Q: What does HSE06 (relaxed in HSE06) give for substitutional N at the O site in a-InGaZnO with In:Ga:Zn = 1:4:1 (site-averaged, Fermi level at the conduction band minimum (n-type limit), ½N2 and ½O2 references) (remark: a learned potential made the glass; not checked against measurements, and a related check on crystals missed)?
A: The defect formation energy E^f[X^q] for q = +1 is 5.74 eV, the defect formation energy E^f[X^q] for q = 0 is 4.63 eV and the defect formation energy E^f[X^q] for q = -1 is 3.53 eV.